Cu2KFr2Cl6 (No. 12) was studied in r²SCAN+rVV10, where its g(EF) equals 0.67 per eV per atom.